Simulation summary

Task: estimate the DFT (r2SCAN) result for rhombohedral Mg<sub>3</sub>In (space group R-3m).
Answer: mean atomic volume 22.2 Å^3/atom

Q: What does DFT (r2SCAN) give for cubic TiV<sub>4</sub>Mo (space group F-43m)?
A: The imaginary dielectric function ε<sub>2</sub> (interband only) at 0.5 eV is 51, the imaginary dielectric function ε<sub>2</sub> (interband only) at 0.75 eV is 57, the imaginary dielectric function ε<sub>2</sub> (interband only) at 1 eV is 45, the imaginary dielectric function ε<sub>2</sub> (interband only) at 1.25 eV is 42, the imaginary dielectric function ε<sub>2</sub> (interband only) at 1.5 eV is 42 and the imaginary dielectric function ε<sub>2</sub> (interband only) at 2 eV is 45.

Q: What does DFT (r2SCAN) give for hexagonal LaY<sub>11</sub> (space group P6/mmm)?
A: The La 5d PDOS at E<sub>F</sub> (states/eV/La atom) is 0.92, the La 4f PDOS at E<sub>F</sub> (states/eV/La atom) is 0.13 and the Y 4d PDOS at E<sub>F</sub> (states/eV/Y atom) is 0.95.

Q: What does DFT (r2SCAN) give for triclinic Ni<sub>5</sub>Pt<sub>7</sub> (space group P-1)?
A: The shortest Ni–Pt bond length is 2.56 Å.

Q: What does DFT (r2SCAN) give for tetragonal Mn2YGeSi (space group I4mm, #107)?
A: The bulk modulus B is 90 GPa.

Task: estimate the r²SCAN+U+rVV10 shifted to the HSE06 gap result for monoclinic MnScCl<sub>5</sub> (space group C2/c).
Answer: energy at which direct absorption first reaches 1 per micrometre 4.69 eV, calculated absorption edge offset above E<sub>g</sub> 0.04 eV, energy at which direct absorption first reaches 10 per micrometre 4.86 eV, α at 589 nm (direct transitions only) 0.00 per μm and theoretical maximum power conversion efficiency of a 0.5 μm thick solar cell from direct absorption 0.0 %

Task: estimate the DFT (r2SCAN) result for hexagonal Y<sub>6</sub>RhAl<sub>2</sub> (space group P-62m).
Answer: mean atomic volume 26.9 Å^3/atom

Q: What does hybrid DFT (HSE06) give for BaBiSb (space group P3m1)?
A: The calculated SOC-corrected band gap is 0.00 eV.

Task: estimate the r²SCAN+rVV10 result for Cs3Hg2Cl2F5 (space group I4/mmm).
Answer: bulk/shear modulus ratio 3.35, longitudinal speed of sound 2.85 km s⁻¹, transverse sound velocity 1.32 km s⁻¹, average acoustic velocity 1.48 km s⁻¹, Debye temperature 155 K and minimal lattice thermal conductivity (k<sub>min</sub>) 0.38 W/m-K

Task: estimate the DFT (r2SCAN) result for tetragonal Ni<sub>4</sub>Pd<sub>5</sub> (space group I4/mmm).
Answer: absorption cross section per particle volume (C<sub>abs</sub>/V) for a small sphere immersed in water, 400 to 700 nm 16 μm²/μm³ and absorption cross section per particle volume (C<sub>abs</sub>/V) for a small sphere immersed in water, 700 to 1350 nm 3.1 μm²/μm³

Task: estimate the r²SCAN+rVV10 result for monoclinic Cs<sub>3</sub>GeSe<sub>3</sub> (space group C2/c).
Answer: formation energy from the elements -1.21 eV/atom

Task: estimate the DFT (r2SCAN) result for hexagonal Cm(CO<sub>3</sub>)F (space group P-62m).
Answer: electron effective mass 33.00 m0

Task: estimate the DFT (r2SCAN) result for trigonal Mg<sub>7</sub>Pd<sub>2</sub>Ag (space group P3m1).
Answer: shortest Mg–Pd bond length 2.58 Å, shortest Mg–Ag bond length 2.71 Å and nearest-neighbour Mg–Mg distance 2.84 Å

Q: What does DFT (r2SCAN) give for Sn-119 Mossbauer data on hexagonal Hf<sub>6</sub>CoSn<sub>2</sub> (space group P-62m)?
A: The Sn Mössbauer shift δ (w.r.t. CaSnO<sub>3</sub> or SnO<sub>2</sub>) is 1.67 mm/s, the quadrupole splitting ΔE<sub>Q</sub> of Sn is -1.29 mm/s, the zz component of the Sn electric-field-gradient tensor in its principal axis system is 15.6 ×10²¹ V/m² and the asymmetry parameter η of the Sn EFG tensor is 0.00.

Task: estimate the DFT (r2SCAN) result for KLi3GeO4 (space group P-1).
Answer: O 2p orbital occupancy per atom 5.2 and centroid of the occupied O 2p PDOS (E<sub>VBM</sub> = 0) -1.39 eV

Task: estimate the r²SCAN shifted to the HSE06 gap result for cubic Fr<sub>3</sub>AlF<sub>6</sub> (space group Fm-3m).
Answer: static refractive index n(0) 1.55, electronic dielectric constant 2.39, n at 589 nm 1.56, Abbe number 85, energy at which direct absorption first reaches 1 per micrometre 8.14 eV and calculated absorption edge offset above E<sub>g</sub> 0.39 eV

Task: estimate the DFT (r2SCAN) result for orthorhombic Sr<sub>3</sub>InGaSn<sub>2</sub> (space group Imm2).
Answer: shear modulus μ 26.0 GPa, elastic modulus 63.5 GPa, Poisson's ratio ν 0.22, theoretical density 4.99 g cm⁻³, bulk modulus (K) 37.5 GPa and A<sub>U</sub> 0.30

Task: estimate the DFT (r2SCAN) result for hexagonal Ba<sub>4</sub>Al<sub>3</sub>Ge<sub>5</sub> (space group P-6m2).
Answer: mean atomic volume 28.3 Å^3/atom

Task: estimate the DFT (r2SCAN) result for monoclinic K<sub>2</sub>Ca<sub>2</sub>WO<sub>6</sub> (space group C2/m).
Answer: formation energy from the elements -2.63 eV/atom

Task: estimate the DFT (r2SCAN) result for trigonal Mg<sub>3</sub>Ag<sub>4</sub>In<sub>2</sub> (space group P-3m1) (remark: metallic, and in good metals electrons carry most of the heat).
Answer: bulk/shear modulus ratio 2.78, longitudinal speed of sound 3.88 km s⁻¹, transverse sound velocity 1.91 km s⁻¹, average acoustic velocity 2.15 km s⁻¹, Debye temperature 240 K and minimal lattice thermal conductivity (k<sub>min</sub>) 0.60 W/m-K

Q: What does DFT (r2SCAN) give for rhombohedral HfRh<sub>4</sub>Zn<sub>3</sub> (space group R-3m)?
A: The bulk modulus B is 196 GPa.

Task: estimate the DFT (r2SCAN) result for orthorhombic NpTa<sub>2</sub>N<sub>5</sub> (space group Cmcm).
Answer: mean atomic volume 13.8 Å^3/atom

Task: estimate the DFT (r2SCAN) result for LaFeCoSi2 (space group I-4m2).
Answer: zz component of the La electric-field-gradient tensor in its principal axis system -8.79 ×10²¹ V/m², asymmetry parameter η of the La EFG tensor 0.00, magnitude of e²qQ/h at the La site 43.8 MHz, maximum lanthanum nuclear quadrupole resonance (NQR) frequency 9.38 MHz, zz component of the Fe electric-field-gradient tensor in its principal axis system -0.58 ×10²¹ V/m² and asymmetry parameter η of the Fe EFG tensor 0.00

Task: estimate the DFT (r2SCAN) result for monoclinic Fe<sub>4</sub>NiPd<sub>2</sub>Pt<sub>2</sub> (space group C2/m).
Answer: plasma energy ħω_p 5.11 eV, Fermi velocity v<sub>F</sub> (rms) 4.78 ×10⁵ m/s, ρλ 12.3 ×10⁻¹⁶ Ω m², minimum unscreened plasma frequency 4.77 eV, maximum plasma frequency 5.34 eV and resistivity × MFP along the best axis 10.2 ×10⁻¹⁶ Ω m²